Calculated properties

Crystal  Symmetry  Case  Functional  Remark  Result
GaEt3 adsorbed on fluorinated wurtzite ZnO(10-10), with 11.9 F per nm²  -  coverage 0.75 per nm², reacted: split into GaC4H10 (on F and O) and C2H5 (on Zn), 1 Ga-C bond opened  RPBE-D3//r2SCAN+rVV10  not checked against measurements; the surface is metastable, as it has a lower form; other products may be lower  energy of reactive adsorption from the gas phase, negative for exothermic adsorption -1.65 eV
InGaZnO<sub>4</sub>:Ca (R3m) at a doping concentration of 7.7×10²⁰ cm⁻³ (6.25% of Zn replaced)  -  Ga and Zn each in their own layers, periodic dopant array in the neutral charge state, lattice constrained to that of the undoped crystal (r2SCAN)  DFT-r2SCAN  not checked against measurements  mean stress-free linear lattice strain 0.226 %; strain along the c axis if the cell were allowed to relax 0.368 %; in-plane lattice strain (⊥ c) on relaxing the cell 0.155 %; doping-induced linear strain coefficient β (ε = βN) 2.95 Å3; calculated E<sub>g</sub>(strained) − E<sub>g</sub>(unstrained) for the dopant-induced lattice strain alone -0.030 eV
single Mo adatom on Cu(1 ML, pseudomorphic)/Ir(111)  -  -  r2SCAN+rVV10  the adatom is metastable, as it's lower once it enters or rearranges the surface; it's partly embedded in the top layer; the added element's arrangement is assumed  d<sub>min</sub>(adatom–Ir) at the lowest-energy adsorption site 2.27 Å; vertical distance above the outermost atom of the clean surface, at the minimum-energy site 0.20 Å; net atomic charge from Bader analysis at the most stable site 0.74 e; absolute Hirshfeld spin moment of the adatom at its most stable site 0.00 Bohr magnetons
CC(O)CHCO adsorbed on the Mo (111) facet  -  -  r2SCAN+rVV10//rev-vdW-DF2  the same calculation in rev-vdW-DF2 missed its lab check  ΔE<sub>f</sub> (vs. CH<sub>4</sub>(g), H<sub>2</sub>O(g), H<sub>2</sub>(g)) 3.57 eV
Y-doped wurtzite GaN with Y on 33.3% of cation sites  -  (0001) film, equibiaxial strain -3%, one SQS realization, cell contents Ga<sub>32</sub>Y<sub>16</sub>N<sub>48</sub>  HSE06 on r2SCAN+rVV10 geometries  this method missed its lab check  calculated E<sub>g</sub> (counting any defect levels) 3.11 eV
W(NtBu)2(NMe2)2 adsorbed on α-cristobalite SiO2(101) with 4.9 single silanols per nm²  -  coverage 0.61 per nm², intact  rev-vdW-DF2//r2SCAN+rVV10  the same calculation in r2SCAN+rVV10 missed its lab check  electronic adsorption energy ΔE<sub>ads</sub>, exothermic negative -0.95 eV
RhSi(111) surface  Pnma, #62  outer planes as cut: Si/Rh/Rh/Si at depths of 0.0/0.8/1.1/1.9 Å, axes: 5.6 × 3.1 × 6.4 Å  r2SCAN+rVV10//rev-vdW-DF2  not checked against measurements; the surface reconstructs far from this termination  E<sub>surf</sub> 2.45 J/m^2
gas-phase reaction MoCp2 + Si(NH2)4 → MoH(NHSi(NH2)3)Cp2  -  second reactant: a molecular model of an amino group; surface modeled: silicon nitride  ωB97M-V//ωB97X-D3(BJ)  -  Eckart κ(T) at T = 100 °C for the highest TS of the reaction on the singlet surface 3.7; Eckart κ(T) at T = 200 °C for the highest TS of the reaction on the singlet surface 2.1; Eckart κ(T) at T = 300 °C for the highest TS of the reaction on the singlet surface 1.6; Eckart κ(T) at T = 400 °C for the highest TS of the reaction on the singlet surface 1.4
zinc-blende InP  F-43m  vacancy of P, charge 0, spin 1/2, about D2d symmetry, nucleus: In with 3 P at 2.57 to 2.65 Å, with the most spin, mean of 4 alike  DD-PBE0 on HSE06 geometries  this charge is never the stable one; a mean over unlike nuclei or directions; the isotropic part lacks core polarization  ¹¹⁵In isotropic hyperfine constant 913 MHz; axial component of the ¹¹⁵In hyperfine tensor, (A∥ − a<sub>iso</sub>)/2 33.4 MHz
free pair of neutral germanium and thallium atoms  -  lowest electronic state located, positive if the negative end points away from Tl  scalar-relativistic r2SCAN  -  dipole moment with the atoms 2.4 Å apart 1.42 D
ordered InAs<sub>0.25</sub>P<sub>0.75</sub>  P-43m, #215  ruthenium interstitial defect, ordered alloy  DD-RSH-CAM  -  shortest Ru–P bond length, q = +2 2.44 Å; shortest Ru–P bond length, q = +1 2.36 Å; shortest Ru–P bond length, q = 0 2.45 Å
a-InGaZnO<sub>4</sub> (low density, 4.75 g/cc)  -  In atom (bonded to 5 O at 2.08 to 2.16 Å), defect-free quenched configuration #4  LAK on r2SCAN geometries  such values missed their lab check, which had only other elements; a learned potential made the glass  ¹¹⁵In nuclear quadrupole coupling constant (C_Q) 237 MHz
layered hexagonal phase of GaN with a scandium cation fraction of 8.33%, constrained to stay flat  -  +3% biaxial strain relative to the wurtzite phase's (0001) plane, one Ga<sub>44</sub>Sc<sub>4</sub>N<sub>48</sub> SQS cell  HSE06 on r2SCAN+rVV10 geometries  this method missed its lab check  calculated E<sub>g</sub> (counting any defect levels) 2.87 eV
180° DW on (31-40) in wurtzite-type GaN  -  at -3% biaxial strain transverse to the polar axis, IDB* domain wall, kink-to-kink distance 3½ cells, step carried by the kinks already present  HSE06 on r2SCAN+rVV10 geometries  not checked against measurements; small changes of the gap are unreliable  calculated E<sub>g</sub> (of a single domain, on the supercell's k-mesh) 3.33 eV; calculated E<sub>g</sub> (with the walls, on the supercell's k-mesh) 3.43 eV; VBM position relative to the single-domain VBM -0.03 eV; conduction band offset relative to a single domain 0.07 eV
CdHf<sub>2</sub>  I4/mmm, #139  r2SCAN-relaxed structure  PBEsol + Boltzmann transport with a constant relaxation time  the same calculation in r2SCAN missed its lab check on Hall coefficients for a constant mean free path; a component's sign depends on the scattering that is assumed  ordinary Hall coefficient R<sub>0</sub> at 295 K in a weak field parallel to a (negative for electron-like carriers) 12.8 ×10⁻¹⁰ m³/C; low-field ordinary Hall coefficient R<sub>H</sub> at 295 K for B ∥ c 0.586 ×10⁻¹⁰ m³/C; orientation-averaged normal Hall coefficient at 295 K (low field, negative for n-type conduction) 8.75 ×10⁻¹⁰ m³/C
gaseous LaCl2  -  name: lanthanum dichloride  B2GP-PLYP-D3(BJ)//ωB97X-D3(BJ)  not checked against measurements  AIE 5.96 eV; electron affinity (vertical) 1.20 eV; electron affinity (adiabatic) 1.27 eV; vertical detachment energy (VDE) of the anion 1.33 eV